[HSE06] cubic Cs2NaAlF6, +2% biaxial strain in the (001) plane, other dimensions held: ⟨dNN⟩ = 2.162 Å, minimum first-shell coordination distance d_min of Al = 1.841 Å, longest Al–X distance (X = first-shell neighbor) = 1.844 Å
[HSE06] cuprite copper(I) oxide, +1.5% shear strain between [110] and [001]: ⟨dNN⟩ = 1.853 Å, minimum first-shell coordination distance d_min of Cu = 1.852 Å, longest Cu–X distance (X = first-shell neighbor) = 1.855 Å